DFT results

Ni11Sc3Si4 in P63/mmc | r²SCAN | number of 3d electrons per scandium atom in filled states: 2.0 | normalized first moment of the occupied Sc 3d projected density of states about EF: -2.48 eV | number of 3d electrons per nickel atom in filled states: 8.9 | normalized first moment of the occupied Ni 3d projected density of states about EF: -2.14 eV | number of 3p electrons per silicon atom in filled states: 3.2 | normalized first moment of the occupied Si 3p projected density of states about EF: -4.20 eV
La5MgSc2 in I4mm | r²SCAN | number of 5d electrons per lanthanum atom in filled states: 2.6 | normalized first moment of the occupied La 5d projected density of states about EF: -0.99 eV | number of 4f electrons per lanthanum atom in filled states: 0.1 | normalized first moment of the occupied La 4f projected density of states about EF: -0.60 eV | number of 3d electrons per scandium atom in filled states: 1.5 | normalized first moment of the occupied Sc 3d projected density of states about EF: -0.70 eV
Ba2F11Mo2 in P32 | r2SCAN+U | energy separation between the spin-up and spin-down valence band maxima: 1.82 eV | fully spin-polarised energy range at the bottom of the conduction band: 1.10 eV
La3Fe2Si2N3 in I4/mmm | r²SCAN | CIELAB lightness L*: 64 | a* coordinate in CIELAB color space: 1 | yellowness (b*): -3 | C* (CIELAB color): 3
Ga2Hf2Pt in P4/mbm | r²SCAN | reflectance at 450 nm: 48 % | reflectance at 550 nm: 46 % | reflectance at 633 nm: 47 % | reflectance at 650 nm: 48 %
Bi3FO4 in P2/c | r²SCAN | stiffness matrix element C46: -8.4 GPa
BaNi2O8P2 in R-3 | r2SCAN+U | absolute value of the nuclear quadrupole coupling constant of nickel: 0.865 MHz | highest nuclear quadrupole resonance frequency of nickel: 0.433 MHz | phosphorus electric field gradient (Vzz): -2.71 ×10²¹ V/m² | P-site field-gradient asymmetry parameter: 0.00
ordered PdGa0.25Al0.75 in R-3m | r²SCAN | resistivity × MFP, worst axis: 9.04 ×10⁻¹⁶ Ω m²
AuIrTe4 in P2/m | r2SCAN+rVV10 | 5d-projected local density of states at the Fermi level per eV per gold atom: 0.092 | 5d-projected local density of states at the Fermi level per eV per iridium atom: 0.11 | 5s-projected local density of states at the Fermi level per eV per tellurium atom: 0.010 | 5p-projected local density of states at the Fermi level per eV per tellurium atom: 0.14
La3Ag2Zn7 in R-3m | r²SCAN | atomic volume: 20 Å3/atom
O8Ra6Th in Fm-3m | r²SCAN | calculated band gap: 2.7 eV
I6SnTlV in P312 | r2SCAN+U+rVV10 | maximum sphere-projected spin moment: 2.55 μ_B
CsF12K2V3 in P-1 | r2SCAN+U | spontaneous magnetization: 0.23 T
AsIn3Na4S8 in R-3m | r²SCAN | E_f: -1.0 eV/atom
Ca3Ni2Pd7 in R-3m | r²SCAN | average Ca Bader charge: 1.40 e | average Ni Bader charge: 0.05 e | average Pd Bader charge: -0.62 e
Ni12Sn3Ti in P4/mmm | r²SCAN | number of 3d electrons per titanium atom in filled states: 2.9 | normalized first moment of the occupied Ti 3d projected density of states about EF: -2.63 eV | number of 3d electrons per nickel atom in filled states: 8.9 | normalized first moment of the occupied Ni 3d projected density of states about EF: -1.83 eV | number of 5s electrons per tin atom in filled states: 1.5 | normalized first moment of the occupied Sn 5s projected density of states about EF: -8.57 eV
Ag2BaBr8Ru in P-1 | HSE06 | calculated band gap: 1.0 eV
Al5PtSc in P4/mmm | r²SCAN | real part of the dielectric constant at a wavelength of 633 nm: 6.3 | ε″(633 nm): 24
alpha-FeP4 in P21/c | HSE06 | calculated band gap: 2.0 eV [expt.: band gap = 0.32 eV (monoclinic, 300 K, thermal gap, twice the resistivity activation energy, resistivity vs temperature)]
iridium ditelluride in C2 | r2SCAN+rVV10 | E_f: -0.3 eV/atom
C6H9BrINO in P21/c | r2SCAN+rVV10 | average QTAIM atomic volume of C: 10.6 Å³ | average QTAIM atomic volume of H: 4.5 Å³ | average QTAIM atomic volume of O: 20.4 Å³ | average QTAIM atomic volume of N: 13.2 Å³ | average QTAIM atomic volume of I: 46.4 Å³ | average QTAIM atomic volume of Br: 40.7 Å³
Bi4La8SnTe3 in R-3m | r2SCAN+rVV10 | shear modulus μ: 30.7 GPa | modulus of elasticity: 77.7 GPa | Poisson's ratio ν: 0.26 | D_calc: 7.19 g/cm^3 | K: 55.0 GPa | AU: 2.0
MnZrSe3 in C2/m | r2SCAN shifted to the HSE06 gap | calculated absorption threshold measured from the band-gap energy: 0.60 eV | E_onset (direct absorption, α = 10/μm): 1.94 eV | absorption coefficient at 589 nm from direct transitions: 15 per μm | ideal solar cell efficiency η (thickness L = 0.5 μm, direct absorption): 18.8 %
β-silyl rubidium | r²SCAN | B/G: 1.59 | vl: 3.21 km s⁻¹ | shear sound velocity: 1.87 km s⁻¹ | mean sound velocity vm: 2.08 km s⁻¹ | θD: 235 K | minimum lattice thermal conductivity: 0.56 W/(m K)